First-principles data

reaction GaHBr(g) + e⁻ → GaH(g) + Br⁻(g)
functional: PBE0-D3(BJ)//ωB97X-D3(BJ)
remark: not checked against measurements
thermochemical threshold at 0 K: -0.78 eV